Simulation summary

CuF3 (P6322), neutral F vacancy, 24-atom cell | HSE (remark: doubtful) | calculated width of the largest electronic gap close to EF 1.277 eV | calculated gap between the highest occupied and lowest unoccupied levels 1.277 eV | largest atomic spin magnetic moment 1.203 Bohr magnetons
Ti2InS (R3m), neutral O interstitial, 28-atom cell | TM | average DOS within approximately ±0.4 eV of the Fermi level 0.657 states/eV per atom
Pd5Ag2Au2Sn3 (Imm2) | GGA-PBEsol | elastic Debye temperature θD 192.4 K
V6CrOsRu4 (Immm) | GGA-PBEsol | volume 13 Å3/atom
BiSbAs2 (Pm) | GGA-PBEsol | average DOS within approximately ±0.4 eV of the Fermi level 0.178 states/eV per atom
RbMnO4(001) slab (Pnma), 11.4 Å film | HSE | E_vac − E_CBM 4.9 eV
ordered In0.875Ga0.125Sb (Pmm2), neutral Sb vacancy (site 2 of 6), 32-atom cell, from the pure elements | r2SCAN+D4 (remark: doubtful) | formation energy 2.5 eV
TiWNiCu (P4mm), Zr-on-Ti substitution, 12.5% Zr | r²SCAN | average DOS within approximately ±0.4 eV of the Fermi level 0.762 states/eV per atom | spin polarisation in the vicinity of the Fermi level 8.43 % | net μ_spin per cell 5.302 Bohr magnetons | largest atomic spin magnetic moment 0.593 Bohr magnetons